| Compound | Space group | Case | Functional | Remark | Result |
|---|---|---|---|---|---|
| amorphous Al2O3 with 7.2 OH per nm² | - | reaction O-[C4H12NSi]* + AlMe2(OiPr) → O-AlMe(OiPr)* + [C4H12NSi]Me (AlMe2(OiPr) = isopropoxodimethylaluminium) at a full inhibitor layer of bis(dimethylamino)dimethylsilane (bound by SiMe2(NMe2)2 + H* → SiC4H12N* + C2H7N; 1.8 per nm²), 1.11 nm² cell | optB88-vdW//r2SCAN+rVV10 | not checked against measurements; one patch of a glass that a learned potential made; the slab has a lower form | transition-state energy (relative to the separated reactants) 0.69 eV; activation barrier (from the adsorbed state) 2.67 eV; reaction energy (from the separated reactants to the adsorbed products) -1.30 eV; reaction energy (from the separated reactants to the separated products) 0.17 eV |
| Li2PtGa | F-43m | r2SCAN structure | HSE06 hybrid DFT | - | ballistic conductance per area (across the (001) plane) 0.915 ×10¹⁵ S/m²; ballistic conductance per area (across the (110) plane) 0.867 ×10¹⁵ S/m²; ballistic conductance per area (across the (111) plane) 0.866 ×10¹⁵ S/m² |
| RhSi | Pnma, orthorhombic | N interstitial | RPBE | not checked against measurements | formation energy relative to that of N's most stable site (extreme Rh-rich limit, where a native defect costs no energy) 0.51 eV; formation energy relative to that of N's most stable site (extreme Si-rich limit, where a native defect costs no energy) 1.39 eV; formation energy relative to that of N's most stable site (chemical potentials midway between their two extremes) 0.00 eV |
| gas-phase dissociative electron attachment e⁻ + TaF5(NHMe2) → TaF4(NHMe2) + F⁻ | - | - | r2SCAN-D4//ωB97X-D3(BJ) | not checked against measurements | thermochemical threshold energy at 0 K 3.12 eV |
| gas-phase reaction ZnI2 + H2O → ZnI(OH) + HI | - | - | ωB97M(2)//ωB97M-V | not checked against measurements; the saddle lies below the separated products; the barrier from the reactants' complex may be much higher | activation enthalpy at 298 K (one step, from separated reactants) 90.0 kJ/mol |
| V_O + 2 F near the a-HfO2/a-SiO2 interface | - | a-HfO2 side of interface 1, d = 0.3 Å | HISS | one site in one model; shallow levels aren't counted | stable charge across the gap of amorphous HfO2 0.00 e |
| FeSi-type RuSi | P213 | Cl on Si's site | DD-RSH-CAM | an unsure finite-size correction; a level near a band edge may be too shallow; spin-orbit coupling matters here, and is left out; a less sure level; this method missed its lab check | transition level above valence band (+1/0) 0.28 eV; transition level below conduction band (+1/0) 0.19 eV |
| amorphous form of Ga2O3 | - | Ga atom (bonded to 5 O; to 6 O without the defect; 2.59 Å from the defect) at interstitial H (charge -1; as H on metal; nearest metals Ga at 1.6 Å, Ga at 1.7 Å, Ga at 2.5 Å, Ga at 2.6 Å and Ga at 3.2 Å) | LAK on r2SCAN geometries | such values missed their lab check; a learned potential made the glass; usually not the lowest form at this charge | quadrupole coupling C_Q of ⁷¹Ga 16.6 MHz |